Task: estimate the PET-OMAD-S (machine-learned potential) result for the (010) surface plane of hexagonal titanium tantalum silicide TiTaSi$_{2}$ (P-6m2) (5.8 Å thick film).
Answer: surface formation energy 1.95 J m-2

Q: What does GGA-PBEsol give for the (100) surface plane of tetragonal lithium lanthanum antimonide LiLaSb$_{2}$ (P4/nmm) (8.7 Å thick film)?
A: The surface formation energy is 1.07 J m-2.

Task: estimate the GGA-PBE result for the (11-20) surface of Pb3C2Ge (P3m1) (4.0 Å film).
Answer: surface formation energy 0.48 J m-2

Q: What does GGA-PBE give for the (100) surface plane of tetragonal copper zinc lead sulfide Cu$_{2}$ZnPbS$_{4}$ (I-4) (8.3 Å thick film)?
A: The surface formation energy is 0.35 J m-2.